Calculated properties

Formula & Symmetry & System & Method & Result \\
\hline
CdPbTe2 & P3m1, #156 & - & DFT (PBEsol) & minimum optical phonon frequency ω_min at the Γ point (imaginary modes negative) 13.03 cm⁻¹ \\
SnSi5C6 & C2, #5 & P = 20 GPa & DFT-LDA & average electron effective mass 0.29 m0 \\